## BeO2 in Pa-3
LDA results
remark: doubtful
hole mass (harmonic mean over directions): 1.014 m_e

## SrCuGa3 in No. 107
PBEsol results
elastic constant C33: 106.5 GPa
elastic constant C44: 43.71 GPa
Drude plasma energy (mean over directions): 6.158 eV
Drude plasma energy (in the basal plane): 6.412 eV
Drude plasma energy (along c): 5.614 eV
resistivity times mean free path, ρλ (mean over directions): 11.76 10⁻¹⁶ Ω m²